Computed values

The (11-20) surface of PdTeSe (P3m1) (9.8 Å film) was studied in rev-vdW-DF2, where its density of states within about 0.2 eV of the Fermi energy equals 0.347 states/eV per atom.
The (001) surface of tin germanide SnGe3 (#12) (14.3 Å film with H-terminated surfaces) was studied in PBEsol, where its density of states within about 0.2 eV of the Fermi energy equals 0.031 states/eV per atom and its γ (relative to bulk and molecular H2) equals 0.606 J/m^2.
Within PBE, a (11-20) surface slab of palladium telluride PdTe (around 10 Å in thickness) is found to have a density of states within about 0.2 eV of the Fermi energy of 0.596 states/eV per atom.
Within PBE, the (0001) surface of intermetallic Ni2Ga3 (#164) (9.9 Å thick layer) is found to have a density of states within about 0.2 eV of the Fermi energy of 0.368 states/eV per atom.
The (110) surface of tantalum vanadium carbide TaVC2 (#123) (4.4 Å thick layer) was studied in r2SCAN, where its density of states within about 0.2 eV of the Fermi energy equals 0.451 states/eV per atom.
Within PBEsol, a (100) surface slab of manganese phosphide MnP (around 8 Å in thickness) is found to have a density of states within about 0.2 eV of the Fermi energy of 0.871 states/eV per atom, a spin polarization near the Fermi level of -6.90 % and a maximum local spin moment of 2.064 Bohr magnetons.
The (100) surface of hafnium nickel silicide HfNi2Si2 (#139) (7.4 Å thick layer) was studied in PBE, where its density of states within about 0.2 eV of the Fermi energy equals 0.812 states/eV per atom.
Within PBEsol, the (100) surface of Nb2CN (#44) (6.0 Å thick layer) is found to have a density of states within about 0.2 eV of the Fermi energy of 0.644 states/eV per atom.
Within PBEsol, the (10-10) surface of hcp Pd (P63/mmc) (9.4 Å film) is found to have a density of states within about 0.2 eV of the Fermi energy of 1.659 states/eV per atom.
Within PBEsol, intermetallic Li4Mg (#12) is found to have a density of states within about 0.2 eV of the Fermi energy of 0.502 states/eV per atom.
Within r2SCAN, the (100) surface of TaNi3 (Pmmn) (8.5 Å film) is found to have a density of states within about 0.2 eV of the Fermi energy of 0.679 states/eV per atom.
Within PBE, the (11-20) surface of AlB2-type LuSi2 (6.1 Å thick layer) is found to have a density of states within about 0.2 eV of the Fermi energy of 0.358 states/eV per atom.
The (010) surface of iron nickel boride FeNiB2 (#11) (6.0 Å thick layer) was studied in PBE (remark: doubtful), where its density of states within about 0.2 eV of the Fermi energy equals 0.548 states/eV per atom.
The (001) surface of B1 InN (4.7 Å thick layer) was studied in LDA (VWN), where its density of states within about 0.2 eV of the Fermi energy equals 0.148 states/eV per atom.
the gadolinium yttrium germanide GdYGe2 (#38) was studied in LDA+U, where its density of states within about 0.2 eV of the Fermi energy equals 0.531 states/eV per atom, its mean Fermi speed equals 4.384 10⁵ m/s, its spin polarization near the Fermi level equals -3.19 % and its maximum local spin moment equals 6.950 Bohr magnetons.
A (10-10) film of CuNiTe2 (about 7 Å thick, with Se for the outermost Te) was studied in PBEsol, where its density of states within about 0.2 eV of the Fermi energy equals 0.797 states/eV per atom.
Within PBE+D3(BJ), TiSn2Se6 (C2/m) is found to have a density of states within about 0.2 eV of the Fermi energy of 0.262 states/eV per atom.
intermetallic CoCuAl (#156) was studied in PBE, where its density of states within about 0.2 eV of the Fermi energy equals 0.827 states/eV per atom, its mean Fermi speed equals 2.591 10⁵ m/s, its spin polarization near the Fermi level equals -49.39 %, its Voigt–Reuss–Hill shear modulus equals 55.00 GPa, its VRH Young's modulus equals 145.2 GPa and its elastic stiffness constant C11 equals 222.6 GPa.
A (001) film of Cr (about 10 Å thick) was studied in PBE (remark: doubtful), where its density of states within about 0.2 eV of the Fermi energy equals 1.242 states/eV per atom.
The (110) surface of PtNiGeSi (#26) (9.1 Å thick layer) was studied in PW91, where its density of states within about 0.2 eV of the Fermi energy equals 0.371 states/eV per atom.
Within PBE, the zirconium titanium carbide ZrTiC2 (#123) is found to have a density of states within about 0.2 eV of the Fermi energy of 0.157 states/eV per atom and a mean Fermi speed of 5.013 10⁵ m/s.
Within PBE, the (001) surface of HfTi2N3 (Immm) (18.3 Å film) is found to have a density of states within about 0.2 eV of the Fermi energy of 0.396 states/eV per atom.
The (001) surface of B20 PtAl (9.8 Å thick layer) was studied in PBEsol, where its density of states within about 0.2 eV of the Fermi energy equals 0.297 states/eV per atom.
The (110) surface of MnP-type NiSi (#62) (5.6 Å thick layer) was studied in r²SCAN+rVV10, where its density of states within about 0.2 eV of the Fermi energy equals 0.407 states/eV per atom.